Task: estimate the LAK on r2SCAN geometries result for an O atom (bonded to 3 In and 1 Ga; 2.76 Å from the defect) at an O vacancy holding one H (charge +1; as H on metal; the missing O was bonded to 2 In and 2 Ga; nearest metals Ga at 1.6 Å, In at 2.2 Å, In at 2.3 Å, Ga at 2.6 Å and Ga at 3.6 Å) in amorphous ternary oxide containing indium and gallium in a mole ratio of 1 to 1 (remark: such values missed their lab check; a learned potential made the glass).
Answer: NQCC C_Q for ¹⁷O -1.68 MHz

Task: estimate the RPBE//rev-vdW-DF2 result for the step Ru(acac)3* → Ru(acac)2* + acac* on the (10-15) face of ruthenium precovered by 5.9 CO adsorbates per nm² (1.69 nm² cell, acac: acetylacetonate).
Answer: difference in gas-referenced transition-state energy between the covered and clean surfaces (covered − clean) 3.08 eV

Task: estimate the DFT-HSE06 result for the potassium–gallium complex (K_i–Ga_Si) in quartz (silicon dioxide) (space group P3_221, #154) (lowest-energy structure taken separately for each charge) (remark: the supercell may bias an open shell's anisotropy; depends on the cell's size; not checked against measurements).
Answer: CTL (+1/0) referenced to the valence band edge, cell volume changed hydrostatically by -1.5% 0.627 eV, CTL (+1/0) referenced to the valence band edge, cell volume changed hydrostatically by +1.5% 0.589 eV, thermodynamic transition level ε(+1/0) relative to the valence band maximum under -2% biaxial strain in the (001) plane 0.646 eV, thermodynamic transition level ε(+1/0) relative to the valence band maximum under +2% biaxial strain in the (001) plane 0.550 eV, CTL (+1/0) from the valence band edge at -1% strain, [100] uniaxial loading, most favourable orientation 0.643 eV and CTL (+1/0) from the valence band edge at +1% strain, [100] uniaxial loading, most favourable orientation 0.583 eV

Task: estimate the harmonic transition-state theory on rev-vdW-DF2 result for splitting of CCHCHCHCCHCHC* into co-products CHCHCCHCHC* and CHC* on the (111) face of platinum (remark: this method missed its lab check on barriers).
Answer: log10(k_1/s⁻¹), forward step, T = 200 °C 0.1, log10(k_1/s⁻¹), forward step, T = 300 °C 2.5, log10(k_1/s⁻¹), forward step, T = 400 °C 4.1 and common logarithm of the rate constant of the back reaction in s⁻¹ per site, at 300 °C and unit coverages 7.0

Task: estimate the HSE06 + one-dimensional multiphonon theory result for the vacancy–fluorine complex (V_In–F_O) in cubic indium(III) oxide (on In bonded to 6 O at 2.19 Å on average, magnetization 1 μB per cell at charge +1 and 0 μB per cell at charge 0) (remark: one charge is never the lowest (negative U); a lower electronic state was found; other routes probably dominate; such values missed their lab check badly, and real capture can be far faster).
Answer: σ_n(T = 300 K) for direct multiphonon capture of an electron at a defect of charge +1 1.8e-18 cm², σ_n(T = 150 K) for direct multiphonon capture of an electron at a defect of charge +1 6.6e-19 cm², σ_n(T = 450 K) for direct multiphonon capture of an electron at a defect of charge +1 2.7e-18 cm², nonradiative electron capture coefficient at 300 K, direct multiphonon emission, for a center initially in charge state +1 4.4e-11 cm³/s and E_a of the electron capture cross section around 300 K, defect initially in charge state +1 0.03 eV

Q: What does r2SCAN+rVV10 give for gadolinium-doped tetragonal HfO2 (space group P42/nmc) with Gd on 12.5% of its cation sites and compensating vacancies on 3.12% of its O sites (lattice-matched to the polar phase's (111) plane under +2% biaxial strain, own minimum-energy orientation, cation disorder from a single Hf28Gd4O62 SQS) (remark: this method missed its lab check; the tetragonal cell is distorted, and is tetragonal only on average)?
A: The relative energy (polar Pca2_1 film = 0) is -19.4 meV per formula unit.

Q: What does r2SCAN on r2SCAN+rVV10 geometries give for a surface O atom (bonded to 2 H and Al; accepting an H bond from O, donating an H bond to O; 0.2 Å above the adsorbate-free surface's top heavy atom) beside reacted HBr (split into Br (on Al) and H (on O)) on hydroxylated α-Al2O3(1-102) (4.1 terminal OH/nm², 4.1 bridging OH/nm²) (at a coverage of 0.82/nm²) (remark: other products may be lower)?
A: The ground-state Bader charge of O is -1.37 e and the final-state Bader charge of O, including the core-hole charge is -0.90 e.

Task: estimate the r2SCAN ΔSCF on r2SCAN+rVV10 geometries result for a C atom (bonded to H and 2 C, and to Pd of the surface) of intact adsorbed Ru(EtCp)2 on Pd(111) (clean surface) (at a coverage of 0.95/nm²) (remark: its lab check passed, but had no case like this; partly dissociated, with a bond stretched by over 18%).
Answer: C 1s binding energy (referenced to the Fermi level, calibrated to one measured line) 283.84 eV

Q: What does rev-vdW-DF2 on r2SCAN+rVV10 geometries give for the reaction La-O + H2S → La-SH + H-O of one molecule with one La-O bond in glassy La2Si2O7 (one site picked for a low TS, d(La–O) = 2.41 Å, CN(attacked La) = 7 O, CN(leaving O) = 1 Si + 2 La, angles to the bond at O = 97°, 121°) (remark: barely checked against measurements; a learned potential made the glass; other bonds change too; probably about 0.2 eV too low, to judge by coupled cluster on molecules; the search is unsure in glasses with a metal; includes the molecule's move from another atom, where it may react more easily; the attacked bond doesn't fully break)?
A: The activation energy relative to the molecule's lowest-energy state next to the bond is 0.13 eV.

Q: What does LAK on r2SCAN geometries give for an O atom (bonded to 2 In and 2 Ga; 3.97 Å from the defect) at interstitial H (charge -1; as a hydroxyl; nearest metals In at 2.4 Å, In at 2.5 Å, In at 2.5 Å, In at 2.9 Å and Ga at 3.2 Å) in amorphous ternary oxide containing indium and gallium in a mole ratio of 2 to 1 (remark: such values missed their lab check; a learned potential made the glass; it may ionize in a larger cell; metals trap two of the electrons, and in HSE06 such forms are almost never as stable as charge +1; includes a lasting rearrangement of the glass)?
A: The NQCC C_Q for ¹⁷O is -1.50 MHz.

Task: estimate the DFT-HSE06 result for the oxygen vacancy with added NH near the interface of HfO2 on silicon(001) (in amorphous HfO2, 0.3 Å from interface 1, where the upper (001) face of Si meets HfO2) (remark: one site in one model; the passivant doesn't stay bonded at the defect; its rebonding leaves an atom further out short of a bond).
Answer: net spin moment, q = -1 1 μB and Hirshfeld spin moment of the Si atom carrying the most spin, charge state -1 0.46 μB

Task: estimate the r2SCAN ΔSCF on r2SCAN+rVV10 geometries result for a Si atom (in C3H9Si; bonded to 3 C, and to N of the surface) of the adsorbed product of the step SiMe3(NHSiMe3) → SiMe3* + NHSiMe3* on clean (100) surface of TiN (at a coverage of 0.86/nm²) (remark: its lab check passed, but had no case like this; the program warned about the relaxation's electronic state; the product may have lower forms; the hole is probably overscreened in this small cell).
Answer: Si 2p3/2 binding energy (referenced to the Fermi level, calibrated to one measured line) 101.72 eV